Simulation summary

Within GGA-PBEsol, CoAgSeS in Cm is found to have a bulk modulus of 95 GPa.
Within GGA-PBEsol, ordered CaZr0.5Ti0.5O3 in C2/m is found to have a bulk modulus of 175 GPa.
Within rVV10, Nb2S3O in Pm is found to have a bulk modulus of 51 GPa.
Within PET-MAD-S 1.6 (machine-learned potential), AlLiRb2H6 in P-3m1 is found to have a bulk modulus of 18 GPa.
MoTiN in P4/nmm was studied in PET-OMAD-S (machine-learned potential), where its bulk modulus equals 255 GPa.
Within GGA-PBEsol, Hf2Mo2C3 in I4/mmm is found to have a bulk modulus of 260 GPa.
Within PET-OMAD-S (machine-learned potential), ZrCu2Zn in Fm-3m is found to have a bulk modulus of 127 GPa.
Within SevenNet-0 (machine-learned potential), In2MgSr in Fm-3m is found to have a bulk modulus of 34 GPa.
Within PET-OMat-S (machine-learned potential), AgZrRuRh in F-43m is found to have a bulk modulus of 163 GPa.
AlCd2PO2 in Cmc2_1 was studied in GGA-PBEsol, where its bulk modulus equals 92 GPa.
Within GGA-PBEsol, ordered Cd0.5Zn1.5SnO4 in R-3m is found to have a bulk modulus of 159 GPa.
KNaLiAlH6 in F-43m was studied in GGA-PBEsol, where its bulk modulus equals 34 GPa.
Within HSE06, Ba2Mg3Ge in R-3m is found to have a bulk modulus of 29 GPa.
Within PET-OMat-S (machine-learned potential), Al2GaBN4 in I-4 is found to have a bulk modulus of 216 GPa.
AuMo2C in P6_3/mmc was studied in GGA-PBEsol, where its bulk modulus equals 238 GPa.
Within GGA-PBEsol, NbCu3Se2Te2 in Cmm2 is found to have a bulk modulus of 39 GPa.
Within GGA-PBEsol, silver aluminium selenide in R-3m is found to have a bulk modulus of 62 GPa.
Within GGA-PBEsol, HfFeCoGa in F-43m is found to have a bulk modulus of 202 GPa.
Within HSE06, Ta2NbNi in P4/mmm is found to have a bulk modulus of 205 GPa.
Within GGA-PBEsol, Co3SiAl2 in P4/mmm is found to have a bulk modulus of 204 GPa.
Cu3AuO2 in P2 was studied in MACE-MPA-0 (machine-learned potential), where its bulk modulus equals 93 GPa.
Within GGA-PBEsol, ordered Mg0.2Cd0.4Zn0.4Te in Imm2 is found to have a bulk modulus of 43 GPa.
SnGaCo in F-43m was studied in r²SCAN, where its bulk modulus equals 120 GPa.
In3Fe2Mn in Cmmm was studied in MACE-MPA-0 (machine-learned potential), where its bulk modulus equals 80 GPa.
ordered SrTe0.25Se0.75 in Pmmm was studied in MACE-MPA-0 (machine-learned potential), where its bulk modulus equals 38 GPa.
Within PET-OMat-S (machine-learned potential), RbKAuP in P21/m is found to have a bulk modulus of 20 GPa.
LaGeAl3 in I4mm was studied in PET-MAD-S 1.6 (machine-learned potential), where its bulk modulus equals 80 GPa.
Ir2RhP3I5Cl in Cm was studied in rVV10, where its bulk modulus equals 42 GPa.
ScY2CdC in P4/mmm was studied in PET-MAD-S 1.6 (machine-learned potential), where its bulk modulus equals 81 GPa.
RuPt2Zn in P4/mmm was studied in PET-MAD-S 1.6 (machine-learned potential), where its bulk modulus equals 212 GPa.
Pd3Cu in Pm-3m was studied in MACE-MPA-0 (machine-learned potential), where its bulk modulus equals 155 GPa.
Within GGA-PBEsol, PdMoNb in P4/nmm is found to have a bulk modulus of 230 GPa.